Simulation summary

Q: What does PBEsol+D3 give for a (11-20) slab of Ga₂Al₂NP₃ in P3m1 (3.7 Å slab)?
A: The ionisation energy is 5.72 eV.

Q: What does r²SCAN give for a (0 1 0) slab of K₂AuAgO₄ in Amm2 (4.3 Å slab)?
A: The ionisation energy is 3.86 eV.

Q: What does HSE12 give for a (100) surface slab of Rb₂NaMnF₆ (ca. 12 Å thick)?
A: The ionisation energy is 7.76 eV.

Q: What does r2SCAN+D3(BJ)-ATM give for a neutral Zn-on-Br antisite in a sheet of ZnBr2 (36-atom cell) (remark: doubtful)?
A: The ionisation energy is 5.30 eV.

Task: estimate the HSE06 result for a (010) surface slab of MgHgS₂ (slab thickness of about 9 Å, surface indexed in the ordered cell).
Answer: ionisation energy 6.28 eV

Q: What does LDA give for a (10-10) film of GaF3 (about 7 Å thick)?
A: The ionisation energy is 9.74 eV.

Task: estimate the TPSS result for the (100) surface of NaLiTe in Pnma (11.4 Å film).
Answer: ionisation energy 5.41 eV

Q: What does r2SCAN+D3(BJ) give for the (001) surface of ScSbO4 in P21/c (5.3 Å film)?
A: The ionisation energy is 7.21 eV.

Q: What does HSE06 give for the (110) surface of TiSnS4 in Imma (10.0 Å film)?
A: The ionisation energy is 6.83 eV.

Task: estimate the HSE06 result for the (11-20) surface of Ba4SiGe in R-3m (11.1 Å film).
Answer: ionisation energy 2.50 eV

Q: What does optB88-vdW give for the (001) surface of Ba2Si in Pnma (10.0 Å film)?
A: The ionisation energy is 2.15 eV.

Q: What does GGA-PBEsol give for the (11-20) surface of Ga2Al3P5 in R3m (3.9 Å film)?
A: The ionisation energy is 5.84 eV.

Task: estimate the HISS result for a (0 1 0) slab of KMnCl₃ (potassium manganese chloride) in P2₁/m (7.8 Å slab) (remark: not the ground state).
Answer: ionisation energy 7.76 eV

Q: What does GGA-PBEsol give for the (110) surface of Rb2PdF3Br in Amm2 (3.6 Å film) (remark: doubtful: the cells may differ in a second way, such as a distortion that only some of them made, so their differences needn't come from the stated change)?
A: The ionisation energy is 5.07 eV.

Task: estimate the MS2 result for the (110) surface of Cd2OS in I-42d (3.9 Å film).
Answer: ionisation energy 6.02 eV

Q: What does HSE06 give for a (1 0 1) slab of Zr₂N₂O in I4/mmm (11.3 Å slab)?
A: The ionisation energy is 5.51 eV.

Q: What does TASK give for a (1 0 0) slab of Ga₃Al₂P₄Sb in Imm2 (7.9 Å slab)?
A: The ionisation energy is 4.95 eV.

Q: What does HSEsol give for a (001) surface slab of NaSbS₂ (sodium antimony disulfide) (thickness ≈ 11 Å, Ag substituted for the outermost Na)?
A: The ionisation energy is 5.51 eV.

Q: What does r²SCAN give for Se substituting for Cl in a sheet of ZrBrCl (12.5% Se) (remark: doubtful)?
A: The ionisation energy is 4.75 eV.

Task: estimate the WC result for the (001) surface of BaTeS3 in Pnma (5.5 Å film).
Answer: ionisation energy 4.54 eV

Q: What does r²SCAN give for a (1 1 0) slab of alpha-lithia (8.1 Å slab)?
A: The ionisation energy is 5.08 eV.

Task: estimate the GGA-PBEsol result for a (1 1 0) slab of Ca₂AuN in Cmcm (6.8 Å slab).
Answer: ionisation energy 2.57 eV

Q: What does TASK give for a (001) film of NaP (about 10 Å thick, with Cs for the outermost Na)?
A: The ionisation energy is 0.60 eV.

Q: What does HSE06 give for a (0 0 1) slab of CoTeO₃ (cobalt tellurite) in Pnma (5.3 Å slab) (remark: not the ground state)?
A: The ionisation energy is 6.15 eV.